According to r2SCAN+rVV10, the reaction Sr-O + H2O → Sr-OH + H-O of one molecule with one Sr-O bond in non-crystalline SrTiO3 (at one 2.41 Å bond picked for a low product, with the attacked Sr bonded to 7 O, and the leaving O to 1 Ti and 3 Sr at angles of 98°, 112° and 116° to the bond, in the product) (remark: a learned potential made the glass; other bonds change too; the attacked bond doesn't fully break) has a Sr–O distance (attacked atom to leaving atom) of 2.59 Å, an interatomic distance from the attacked Sr center to the O of the reacting molecule of 2.32 Å, a r(O_mol···H_transferred) of 4.04 Å and a r(leaving O···transferred H) of 0.98 Å.